amorphous InGaZnO4 (cooled at 270 K/ps), O atom (bonded to 3 In and 1 Zn; 3.32 Å from the defect) at an O vacancy holding two H (charge 0; as two H on metals; the missing O was bonded to 2 In and 2 Ga; nearest metals Ga at 1.8 Å, In at 2.1 Å, Ga at 2.4 Å, In at 2.5 Å and In at 3.6 Å) / HSE06 on r2SCAN geometries (remark: such values missed their lab check; a learned potential made the glass) / electric quadrupole coupling constant C_Q of the O-17 nucleus: 1.84 MHz